Simulation summary

At the r2SCAN+rVV10 level, hexagonal MoSe2(0001) deposited on rhombohedral GeSb2Te4(0001) shows a separation work of 0.284 J m-2, a shortest interatomic distance across the interface of 3.65 Å and an interface dipole barrier of 0.0389 eV.
According to r2SCAN+rVV10, cubic YB12(100) deposited on fcc Cu(100) has a separation work of 3.03 J m-2, a shortest interatomic distance across the interface of 2.03 Å and a contact potential difference Φ(YB12) − Φ(Cu) of 0.631 eV.
At the r2SCAN+rVV10 level, P63/mmc Mg(0001) on I4/mcm Ni2B(110) shows a separation work of 3.02 J m-2, a shortest interatomic distance across the interface of 2.42 Å and a contact potential difference Φ(Mg) − Φ(Ni2B) of -0.890 eV.
According to r2SCAN+rVV10, orthorhombic InBr(110) deposited on monoclinic BiO2(11-1) has a separation work of 1.55 J m-2, a shortest interatomic distance across the interface of 2.09 Å and an interface dipole barrier of -0.0868 eV.